Relaxed structures from a DFT study of these cases:
- the etch step (*Ge)(*Si)SiCl2 + Cl(g) → (*Ge)SiCl3 + *Si• (Cl• breaking the Si-Si back bond; once the site has reacted with 1 Cl2; Ge in place of one of the site's Si neighbours) on Si(100)-(2×1), with one Cl on each dimer atom
- the etch step Cl(g) → Cl (on the site's own Si), with the surface's Ge-Si parted (the first reaction of Cl• near the Si-Si back bond of (*Ge)(*Si)SiCl2; once the site has reacted with 1 Cl2; Ge in place of one of the site's Si neighbours) on Si(100)-(2×1), with one Cl on each dimer atom

They can include metastable forms, forms that only their symmetry keeps from distorting, and reference structures, such as a clean host or a free molecule. Many lattices were held, and may come from another functional. Learned potentials proposed many of the starting structures, and made any amorphous part.

A slab (11 Cl, 1 Ge, 16 H and 55 Si atoms, net moment 1 μB), relaxed in r2SCAN+rVV10 with the first 32 atoms held:
83
Lattice="10.8715 0 0 0 10.8715 0 0 0 25" pbc="T T F"
H 0.805 0.805 6.004
H 6.24 0.804 6
H 1.913 1.913 6.004
H 7.35 1.914 6
H 3.523 3.523 6.004
H 8.958 3.522 6
H 4.63 4.63 6.004
H 10.068 4.632 6
H 0.804 6.24 6
H 6.241 6.241 6.004
H 1.914 7.35 6
H 7.348 7.348 6.004
H 3.522 8.958 6
H 8.959 8.959 6.004
H 4.632 10.068 6
H 10.066 10.066 6.004
Si 0 0 6.927
Si 5.436 0 6.927
Si 2.718 2.718 6.927
Si 8.154 2.718 6.927
Si 0 5.436 6.927
Si 5.436 5.436 6.927
Si 2.718 8.154 6.927
Si 8.154 8.154 6.927
Si 4.077 1.359 8.286
Si 9.513 1.359 8.286
Si 1.359 4.077 8.286
Si 6.795 4.077 8.286
Si 4.077 6.795 8.286
Si 9.513 6.795 8.286
Si 1.359 9.513 8.286
Si 6.795 9.513 8.286
Si 2.711 0.037 9.616
Si 8.121 0.024 9.634
Si 10.86 2.749 9.643
Si 2.698 5.438 9.648
Si 0.035 8.103 9.64
Si 5.432 8.153 9.614
Si 5.445 2.704 9.657
Si 8.175 5.41 9.68
Si 9.494 9.479 10.874
Si 4.113 9.578 10.924
Si 1.355 1.4 10.966
Si 4.035 4.048 10.971
Si 6.73 6.756 10.972
Si 6.801 1.377 11.076
Si 9.578 4.088 11.111
Si 1.377 6.758 11.092
Si 8.166 8.103 12.211
Si 10.816 10.87 12.176
Si 5.315 5.412 12.349
Si 2.75 8.279 12.264
Si 2.746 2.69 12.38
Si 5.444 10.831 12.413
Si 8.166 2.751 12.454
Si 0.087 5.391 12.601
Si 6.894 9.438 13.648
Si 1.263 9.552 13.569
Si 9.523 1.247 13.674
Si 4.015 1.273 13.744
Si 6.72 4.134 13.728
Si 9.441 6.813 13.715
Si 4.149 7.042 13.66
Ge 1.483 3.893 14.069
Si 10.372 8.64 14.832
Si 2.19 0.319 14.929
Si 7.635 5.934 14.948
Si 6.004 7.718 14.936
Si 8.663 10.31 14.883
Si 0.4 1.966 15.017
Si 5.236 2.835 14.956
Cl 2.536 6.867 15.023
Si 2.579 4.349 16.296
Cl 6.2 2.074 16.592
Cl 2.745 10.277 16.687
Cl 5.563 8.32 16.843
Cl 10.815 8.262 16.8
Cl 10.402 2.287 16.856
Cl 4.396 5.194 16.863
Cl 8.125 5.465 16.889
Cl 8.265 10.508 16.886
Cl 2.808 2.522 17.233
Cl 1.134 5.258 17.42

A slab (11 Cl, 1 Ge, 16 H and 55 Si atoms, net moment 1 μB), relaxed in r2SCAN+rVV10 with the first 32 atoms held:
83
Lattice="10.8715 0 0 0 10.8715 0 0 0 27.5" pbc="T T F"
H 0.805 0.805 6.004
H 6.24 0.804 6
H 1.913 1.913 6.004
H 7.35 1.914 6
H 3.523 3.523 6.004
H 8.958 3.522 6
H 4.63 4.63 6.004
H 10.068 4.632 6
H 0.804 6.24 6
H 6.241 6.241 6.004
H 1.914 7.35 6
H 7.348 7.348 6.004
H 3.522 8.958 6
H 8.959 8.959 6.004
H 4.632 10.068 6
H 10.066 10.066 6.004
Si 0 0 6.927
Si 5.436 0 6.927
Si 2.718 2.718 6.927
Si 8.154 2.718 6.927
Si 0 5.436 6.927
Si 5.436 5.436 6.927
Si 2.718 8.154 6.927
Si 8.154 8.154 6.927
Si 4.077 1.359 8.286
Si 9.513 1.359 8.286
Si 1.359 4.077 8.286
Si 6.795 4.077 8.286
Si 4.077 6.795 8.286
Si 9.513 6.795 8.286
Si 1.359 9.513 8.286
Si 6.795 9.513 8.286
Si 8.139 0.013 9.638
Si 0.003 2.721 9.632
Si 5.455 2.689 9.643
Si 8.162 5.42 9.637
Si 2.695 5.461 9.635
Si 0.026 8.13 9.64
Si 5.408 8.175 9.637
Si 2.732 0 9.666
Si 4.064 4.074 10.91
Si 6.772 6.795 10.927
Si 9.524 9.513 10.921
Si 1.368 1.39 10.989
Si 9.524 4.057 11.012
Si 6.792 1.336 11.066
Si 1.378 6.804 11.071
Si 4.076 9.507 11.072
Si 5.421 5.397 12.242
Si 8.121 8.179 12.225
Si 2.711 2.815 12.322
Si 0.025 10.839 12.273
Si 8.217 2.671 12.402
Si 10.832 5.446 12.394
Si 2.753 8.138 12.493
Si 5.427 10.86 12.48
Si 6.835 4.123 13.598
Si 9.434 6.852 13.631
Si 9.58 1.253 13.726
Si 3.979 1.429 13.708
Si 4.204 6.699 13.761
Si 1.317 9.543 13.776
Si 6.864 9.451 13.757
Ge 1.342 4.14 13.862
Si 5.431 2.821 14.906
Si 7.709 5.882 14.882
Si 10.341 8.585 14.903
Si 2.206 0.517 14.969
Si 0.446 2.182 14.992
Si 6.027 7.609 14.959
Si 8.701 10.31 14.961
Si 2.64 5.723 15.277
Cl 2.517 7.703 15.995
Cl 6.473 1.608 16.165
Cl 4.611 4.161 16.287
Cl 8.197 5.21 16.76
Cl 10.435 7.922 16.85
Cl 2.773 0.128 16.907
Cl 10.658 2.41 16.922
Cl 5.711 8.063 16.933
Cl 8.521 10.508 17.005
Cl 1.792 4.954 17.054
Cl 3.39 5.882 19.06

A slab (11 Cl, 1 Ge, 16 H and 55 Si atoms, net moment 1 μB), relaxed in r2SCAN+rVV10 with the first 32 atoms held:
83
Lattice="10.8715 0 0 0 10.8715 0 0 0 27.5" pbc="T T F"
H 0.805 0.805 6.004
H 6.24 0.804 6
H 1.913 1.913 6.004
H 7.35 1.914 6
H 3.523 3.523 6.004
H 8.958 3.522 6
H 4.63 4.63 6.004
H 10.068 4.632 6
H 0.804 6.24 6
H 6.241 6.241 6.004
H 1.914 7.35 6
H 7.348 7.348 6.004
H 3.522 8.958 6
H 8.959 8.959 6.004
H 4.632 10.068 6
H 10.066 10.066 6.004
Si 0 0 6.927
Si 5.436 0 6.927
Si 2.718 2.718 6.927
Si 8.154 2.718 6.927
Si 0 5.436 6.927
Si 5.436 5.436 6.927
Si 2.718 8.154 6.927
Si 8.154 8.154 6.927
Si 4.077 1.359 8.286
Si 9.513 1.359 8.286
Si 1.359 4.077 8.286
Si 6.795 4.077 8.286
Si 4.077 6.795 8.286
Si 9.513 6.795 8.286
Si 1.359 9.513 8.286
Si 6.795 9.513 8.286
Si 8.139 0.012 9.639
Si 0.003 2.72 9.632
Si 5.455 2.69 9.646
Si 8.158 5.422 9.639
Si 2.694 5.462 9.636
Si 0.026 8.132 9.643
Si 5.407 8.174 9.638
Si 2.732 0 9.67
Si 4.064 4.078 10.913
Si 6.766 6.794 10.932
Si 9.523 9.514 10.926
Si 1.372 1.397 10.993
Si 9.522 4.057 11.006
Si 6.792 1.334 11.067
Si 1.379 6.807 11.073
Si 4.075 9.501 11.075
Si 8.116 8.178 12.229
Si 2.709 2.828 12.33
Si 5.414 5.399 12.257
Si 0.026 10.844 12.274
Si 8.221 2.671 12.402
Si 10.831 5.441 12.389
Si 2.756 8.132 12.507
Si 5.428 10.855 12.483
Si 6.837 4.12 13.598
Si 9.429 6.844 13.625
Si 9.59 1.264 13.732
Si 3.978 1.425 13.701
Si 4.204 6.696 13.794
Si 1.317 9.546 13.776
Si 6.869 9.454 13.768
Ge 1.348 4.167 13.872
Si 5.452 2.787 14.904
Si 7.709 5.876 14.892
Si 10.338 8.578 14.891
Si 2.208 0.523 14.972
Si 0.46 2.201 15.002
Si 6.034 7.612 14.981
Si 8.716 10.312 14.97
Si 2.605 5.763 15.316
Cl 2.506 7.784 15.965
Cl 6.534 1.563 16.116
Cl 4.637 4.076 16.306
Cl 8.188 5.182 16.765
Cl 10.417 7.886 16.829
Cl 2.806 0.152 16.898
Cl 10.702 2.444 16.936
Cl 5.715 8.072 16.951
Cl 8.566 10.511 17.01
Cl 1.924 5.05 17.143
Cl 5.7 0.533 18.985

A slab (11 Cl, 1 Ge, 16 H and 55 Si atoms, net moment 1 μB), relaxed in r2SCAN+rVV10 with the first 32 atoms held:
83
Lattice="10.8715 0 0 0 10.8715 0 0 0 27.5" pbc="T T F"
H 0.805 0.805 6.004
H 6.24 0.804 6
H 1.913 1.913 6.004
H 7.35 1.914 6
H 3.523 3.523 6.004
H 8.958 3.522 6
H 4.63 4.63 6.004
H 10.068 4.632 6
H 0.804 6.24 6
H 6.241 6.241 6.004
H 1.914 7.35 6
H 7.348 7.348 6.004
H 3.522 8.958 6
H 8.959 8.959 6.004
H 4.632 10.068 6
H 10.066 10.066 6.004
Si 0 0 6.927
Si 5.436 0 6.927
Si 2.718 2.718 6.927
Si 8.154 2.718 6.927
Si 0 5.436 6.927
Si 5.436 5.436 6.927
Si 2.718 8.154 6.927
Si 8.154 8.154 6.927
Si 4.077 1.359 8.286
Si 9.513 1.359 8.286
Si 1.359 4.077 8.286
Si 6.795 4.077 8.286
Si 4.077 6.795 8.286
Si 9.513 6.795 8.286
Si 1.359 9.513 8.286
Si 6.795 9.513 8.286
Si 8.139 0.013 9.638
Si 0.003 2.721 9.631
Si 5.455 2.69 9.645
Si 8.159 5.422 9.638
Si 2.694 5.463 9.635
Si 0.026 8.132 9.642
Si 5.407 8.175 9.635
Si 2.732 0 9.669
Si 4.064 4.078 10.91
Si 6.767 6.797 10.927
Si 9.523 9.515 10.922
Si 1.373 1.397 10.992
Si 9.521 4.057 11.006
Si 6.792 1.335 11.065
Si 1.379 6.807 11.07
Si 4.075 9.501 11.072
Si 5.414 5.404 12.248
Si 8.118 8.179 12.224
Si 2.712 2.826 12.328
Si 0.025 10.846 12.271
Si 8.218 2.672 12.402
Si 10.832 5.44 12.387
Si 2.756 8.133 12.502
Si 5.429 10.855 12.479
Si 6.832 4.128 13.589
Si 9.432 6.845 13.619
Si 9.588 1.265 13.728
Si 3.982 1.423 13.699
Si 4.204 6.698 13.788
Si 1.317 9.548 13.771
Si 6.87 9.453 13.762
Ge 1.35 4.166 13.867
Si 5.451 2.796 14.895
Si 7.71 5.879 14.883
Si 10.34 8.578 14.886
Si 2.208 0.524 14.969
Si 0.458 2.202 14.997
Si 6.034 7.611 14.971
Si 8.716 10.311 14.963
Si 2.603 5.763 15.307
Cl 2.512 7.784 15.96
Cl 6.573 1.601 16.098
Cl 4.607 4.068 16.298
Cl 8.193 5.192 16.756
Cl 10.421 7.892 16.825
Cl 2.805 0.155 16.895
Cl 10.694 2.439 16.929
Cl 5.718 8.063 16.944
Cl 8.557 10.505 17.004
Cl 1.892 5.057 17.126
Cl 5.721 0.495 18.943

A slab (11 Cl, 1 Ge, 16 H and 55 Si atoms, net moment 1 μB), relaxed in r2SCAN+rVV10 with the first 32 atoms held:
83
Lattice="10.8715 0 0 0 10.8715 0 0 0 25" pbc="T T F"
H 0.805 0.805 6.004
H 6.24 0.804 6
H 1.913 1.913 6.004
H 7.35 1.914 6
H 3.523 3.523 6.004
H 8.958 3.522 6
H 4.63 4.63 6.004
H 10.068 4.632 6
H 0.804 6.24 6
H 6.241 6.241 6.004
H 1.914 7.35 6
H 7.348 7.348 6.004
H 3.522 8.958 6
H 8.959 8.959 6.004
H 4.632 10.068 6
H 10.066 10.066 6.004
Si 0 0 6.927
Si 5.436 0 6.927
Si 2.718 2.718 6.927
Si 8.154 2.718 6.927
Si 0 5.436 6.927
Si 5.436 5.436 6.927
Si 2.718 8.154 6.927
Si 8.154 8.154 6.927
Si 4.077 1.359 8.286
Si 9.513 1.359 8.286
Si 1.359 4.077 8.286
Si 6.795 4.077 8.286
Si 4.077 6.795 8.286
Si 9.513 6.795 8.286
Si 1.359 9.513 8.286
Si 6.795 9.513 8.286
Si 8.137 0.01 9.638
Si 0.007 2.736 9.642
Si 5.443 2.699 9.639
Si 8.185 5.41 9.636
Si 2.682 5.456 9.648
Si 0.022 8.113 9.635
Si 5.42 8.17 9.639
Si 2.719 0.021 9.652
Si 4.056 4.074 10.929
Si 6.803 6.781 10.919
Si 9.517 9.485 10.91
Si 1.372 1.412 11.005
Si 6.793 1.361 11.046
Si 9.561 4.086 11.047
Si 4.063 9.528 11.027
Si 1.327 6.768 11.092
Si 5.428 5.411 12.223
Si 10.869 10.84 12.233
Si 8.163 8.128 12.25
Si 5.421 0 12.425
Si 8.222 2.7 12.38
Si 2.74 2.796 12.381
Si 2.703 8.166 12.398
Si 10.83 5.434 12.548
Si 6.844 4.134 13.599
Si 4.135 6.779 13.584
Si 9.507 1.206 13.682
Si 4.02 1.391 13.735
Si 6.82 9.435 13.656
Si 1.303 9.544 13.7
Si 9.413 6.856 13.814
Ge 1.328 4.001 13.975
Si 5.856 7.682 14.849
Si 2.229 0.436 14.942
Si 5.423 2.861 14.905
Si 7.526 5.966 14.931
Si 10.362 8.697 14.935
Si 8.588 10.293 14.91
Si 0.389 1.989 14.973
Cl 4.497 4.478 15.799
Si 1.641 5.006 16.165
Cl 2.521 6.843 16.34
Cl 6.337 1.909 16.448
Cl 10.532 5.318 16.54
Cl 5.404 8.266 16.769
Cl 10.537 1.988 16.903
Cl 7.565 5.489 16.939
Cl 10.779 8.571 16.944
Cl 8.152 10.399 16.916
Cl 2.792 10.845 16.864
Cl 2.214 3.871 17.766
